Simulation summary

compound; space group; case; functional; remark; formation energy [eV per atom]
Ag3BO3; R-3c; -; BLYP; doubtful: it includes the strain energy of another functional's geometry; -1.1
ScGaAl2O6; R3, No. 146; -; PBE; doubtful: it includes the strain energy of another functional's geometry; -2.8
CaLiSi; P4/nmm, No. 129; -; r2SCAN; doubtful: it includes the strain energy of another functional's geometry; -0.3
rhombohedral LaGaO3; -; initial space group R-3c; PBE; -; -2.6